Crystal  Space group  Case  Method  Remark  Mean electron effective mass [m_e]
C2N4O4Se3  C2/c  -  rVV10  -  1.89
KPH  P1, triclinic  ε_[100] = +3%, uniaxial  vdW-DF2  -  0.47
HfSn<sub>2</sub>PtS<sub>8</sub>  C2/m, monoclinic  -  r2SCAN  -  0.41
Cs<sub>2</sub>TiCl<sub>2</sub>Br<sub>4</sub>  I4/mmm, tetragonal  -  v2-sregTM  doubtful  2.19
CO<sub>2</sub> phase III  -  ε = +2.4% along [100], all other strain components zero  PBEsol+D3  doubtful: the differences between the cells may be largely numerical noise or rounding  1.68
Mg<sub>2</sub>Zn<sub>3</sub>S<sub>5</sub>  Imm2, orthorhombic  -  PBEsol  -  0.20
PtS  P42/m  +1.5% shear strain between [100] and [001]  PBEsol  doubtful: the gap is so narrow that the bands may be inverted  0.78
Sr2HfPtO6  C2/m  at 5 GPa  PBEsol  doubtful  0.48
C<sub>4</sub>H<sub>12</sub>CuN<sub>2</sub>O<sub>4</sub>  P2<sub>1</sub>/c, monoclinic  under 0.5 GPa pressure  PBEsol+D3(BJ)  -  4.40
Cd<sub>2</sub>La<sub>3</sub>YO<sub>8</sub>  Amm2, orthorhombic  -  r2SCAN  -  0.65
C<sub>7</sub>H<sub>5</sub>Br<sub>2</sub>NO<sub>2</sub>  P-1, triclinic  ε_[001] = +3%, uniaxial  HSE06+D3(BJ)  doubtful  6.02
Cd<sub>4</sub>AtI<sub>7</sub>  Cm, monoclinic  -  r²SCAN+rVV10  doubtful  0.43
C<sub>22</sub>H<sub>8</sub>NiO<sub>6</sub>S<sub>12</sub>  P2<sub>1</sub>/c, monoclinic  under 3 GPa pressure  r²SCAN+D3(BJ)  doubtful: two programs disagree under rVV10  1.87
C<sub>4</sub>H<sub>8</sub>N<sub>2</sub>O<sub>2</sub>Se  P-1, triclinic  +1% biaxial strain parallel to (010)  rVV10  doubtful  3.29
Cs<sub>2</sub>AuH<sub>5</sub>  I4mm, tetragonal  -2% biaxial strain parallel to (001)  PBEsol  -  0.69
SnGe<sub>4</sub>Se<sub>3</sub>Te<sub>2</sub>  I4mm, tetragonal  +1% biaxial strain parallel to (110)  r2SCAN  -  0.17